First-principles data

hybrid DFT (HSE06) gives Zr$_{2}$NbB$_{6}$ (P6/mmm) a DOS near E$_{F}$ (about ±0.2 eV) of 0.181 states/eV per atom.

DFT-PBEsol gives Ca$_{2}$HfZrSbP$_{3}$ (Pm) (under biaxial strain of +1% in the (001) plane) a DOS near E$_{F}$ (about ±0.2 eV) of 0.192 states/eV per atom, a strain energy of 1.671 meV/atom and a mean in-plane stress (negative in compression) of 1.245 GPa.

hybrid DFT (HSE06) predicts that Ti$_{2}$TaSi$_{3}$ (Pmmm) has a DOS near E$_{F}$ (about ±0.2 eV) of 0.458 states/eV per atom.

DFT-PBEsol gives Mo$_{2}$Ru$_{3}$Cu$_{2}$Rh (Amm2) a DOS near E$_{F}$ (about ±0.2 eV) of 0.707 states/eV per atom, a G$_{Hill}$ of 121.1 GPa, a polycrystalline Young's modulus (Hill) of 317.8 GPa, a ν$_{VRH}$ of 0.312, a longitudinal acoustic velocity (polycrystalline average) of 6.273 km s⁻¹ and a transverse wave speed c$_{T}$ in a polycrystalline solid of 3.280 km s⁻¹.

DFT-PBEsol predicts that Ta$_{5}$V (Cmmm) (under biaxial strain of +2.25% in the (010) plane) has a DOS near E$_{F}$ (about ±0.2 eV) of 1.492 states/eV per atom, a strain energy of 12.95 meV/atom and a mean in-plane stress (negative in compression) of 5.122 GPa.

rVV10 predicts that Ge$_{3}$S$_{2}$Se$_{2}$Te$_{2}$ (P3m1) has a DOS near E$_{F}$ (about ±0.2 eV) of 0.515 states/eV per atom.

HISS gives InGeSb$_{2}$ (R$\bar{3}$m) a DOS near E$_{F}$ (about ±0.2 eV) of 0.405 states/eV per atom and a mean Fermi velocity ⟨v$_{F}$⟩ of 11.20 10⁵ m/s.

hybrid DFT (HSE06) predicts that YPdCdGe$_{2}$ (I$\bar{4}$m2) has a DOS near E$_{F}$ (about ±0.2 eV) of 0.178 states/eV per atom, a G$_{Hill}$ of 46.01 GPa, a polycrystalline Young's modulus (Hill) of 119.4 GPa, an elastic tensor component C$_{11}$ of 147.7 GPa, an elastic tensor component C$_{12}$ of 66.79 GPa and an elastic tensor component C$_{13}$ of 73.50 GPa.